Simulation summary

r2SCAN predicts that In2SnS [I-42d] (biaxial ε_∥ = +3%, (001) plane) has a lattice constant a of 6.421 Å, a lattice constant c of 12.35 Å, a density of 4.962 g/cm³, a mean distance to the nearest neighbour of 2.717 Å, a shortest distance from Sn to its first shell of neighbours of 2.806 Å and a longest distance from Sn to its first shell of neighbours of 2.806 Å.

PBEsol gives V2RuPt3Si4 [P-4m2] (external pressure of 15 GPa) a theoretical band gap of 0.00 eV.